Calculated properties

| Crystal | Space group | Method | Result | lab value |
|---|---|---|---|---|
| LiMnVO5 | R3 | r2SCAN+U | computed least direct gap 1.72 eV | - |
| Al3La2I12Cl3 | R32, #155 | DFT (r2SCAN) | net magnetic moment 0.00 μB/atom | - |
| LiSrAlF6 | F-43m | r2SCAN0 | computed least direct gap 11.53 eV; density 3.69 g/cm³; energy above competing phases 28 meV/atom | LiSrAlF6 (P-31c): optical gap 10.4 eV (optical absorption edge); LiSrAlF6 (trigonal, P-31c): density 3.45 g/cm³ (300 K) |
| LaB2C2 | I4/mcm, #140 | DFT (PBE) | density 5.27 g/cm³; energy above competing phases 3 meV/atom; cohesive energy 6.93 eV/atom; states at Fermi level 0.17 per eV per atom | - |
| RuMn2Br7 | C2/m, #12 | r2SCAN+U+rVV10 | volume 26.9 Å³/atom | - |
| Tl2ZnBr4 | Ibam | r2SCAN+rVV10 | density 6.10 g/cm³; energy above competing phases 28 meV/atom; cohesive energy 2.73 eV/atom | - |
| monazite-type CaSO4 | P21/c, #14 | G0W0@r2SCAN | computed excess of the least direct gap over the band gap by G0W0, before the exciton 0.11 eV | - |
| MgAgCsI4 | I222, #23 | r2SCAN+rVV10 | density 4.27 g/cm³; cohesive energy 2.76 eV/atom | - |
| Ba2P7Te | C2/m | hybrid DFT (HSE06) | computed least direct gap 1.90 eV | - |
| Rb3SbO2Cl4 | P4/mbm | r2SCAN+rVV10 | formation energy -1.85 eV/atom | - |
| SnCaBa | P-62m, #189 | DFT (r2SCAN) | net magnetic moment 0.00 μB/atom | - |
| Ni5CaP3 | Cmcm, #63 | DFT (r2SCAN) | density 6.06 g/cm³; cohesive energy 4.71 eV/atom; states at Fermi level 0.45 per eV per atom | - |
| V2RbHTe2 | P4/mmm, #123 | DFT (r2SCAN) | largest atomic moment 1.86 μB; magnetisation 0.00 T; lead of parallel spins over the best other order -306 meV per magnetic atom | - |
| CsRbTe | F-43m | DFT (PBE) | volume 57.1 Å³/atom | - |
| SnNiDy | Pnma, #62 | DFT (r2SCAN) | formation energy -0.71 eV/atom | - |
| NaMnF5 | C2/m | DFT (r2SCAN) | net magnetic moment 0.00 μB/atom | - |